Calculated properties

tetragonal GaAl2BN4 (I-4), point defect Sn_{Ga}, substitution level 1/5 | DFT-HSE06 (remark: doubtful) | net spin moment of the cell: 0.000 μB | largest spin moment on one atom: 0.000 μB
orthorhombic La5RuSn2(010) (Pbam), 12.5 Å thin film | r²SCAN+D3(BJ)+SOC | work function: 2.9 eV
PbTi2SnO6 (Amm2), neutral H interstitial, 30-atom cell, from the pure elements | DFT (LDA) (remark: doubtful: it includes the strain energy of another functional's geometry) | formation energy: 0.7 eV
YRh2GaSi (P4/nmm) | DFT-PBEsol | density of states within about 0.4 eV of the Fermi level: 0.561 states/eV per atom
CuC2N3 (Cmcm), Ru substituting for Cu, 1 in 6 | r²SCAN+D3(BJ) | lattice constant a: 3.331 Å | lattice constant b: 5.743 Å | lattice constant c: 15.74 Å | mean distance from the doped site to its 2 nearest neighbours: 1.971 Å | change in volume per atom: -1.047 %
monoclinic PbMnBr4 (P2/m), ultrathin sheet, layer count 3 | LDA+U | net magnetic moment: 0.8 μB per atom
Cs2AgFeCl6 (Fm-3m), (110) surface, 14.3 Å film | HSEsol (remark: not the ground state) | electron affinity: 5.1 eV
monoclinic Zr2TiS6 (C2/m), ultrathin sheet, 1-layer | DFT-r2SCAN | electron affinity: 5.6 eV
orthorhombic Cs3KCl4 (Cmmm), point defect Va_{K}^×, 32-atom host supercell | DFT-PBEsol | calculated widest gap near the Fermi level: 4.968 eV | calculated gap between filled and empty levels: 0.000 eV
La2Ir, (10-10) thin film, thickness ~11 Å, Lu replacing the outermost La atoms | DFT-r2SCAN | density of states within about 0.2 eV of the Fermi level: 0.695 states/eV per atom
Mg3ZnSn2O8 (Imm2), neutral Mg vacancy (6-fold site), 28-atom cell | DFT-PBEsol | net spin moment of the cell: 2 μB | largest spin moment on one atom: 0.422 μB
monoclinic Ni9Hf7Ti2 (Cm) | DFT-r2SCAN | formation energy: -0.4 eV per atom